formula; space group; system; functional; result
monoclinic Hf5ZrC4; C2/m, No. 12; -; r2SCAN meta-GGA; "calculated density 11.41 g/cm3; energy relative to competing phases 78 meV per atom; cohesive energy (E_coh) 7.68 eV per atom; Fermi-level density of states 0.59 per eV per atom"
monoclinic Cu16Cd7GaO32; C2, No. 5; no spin; r²SCAN+U; "calculated density 6.75 g/cm3; Fermi-level density of states 0.115 per eV per atom"